Within MACE-MPA-0 (machine-learned potential), Sc2Zr2Cu (I4/mmm) (remark: without LO-TO splitting) is found to have a highest phonon wavenumber at q = 0 (without LO–TO splitting) of 161 1/cm.
Within rev-vdW-DF2, LaTeCl (P6₃mc) (remark: without LO-TO splitting) is found to have a highest phonon wavenumber at q = 0 (without LO–TO splitting) of 186 1/cm.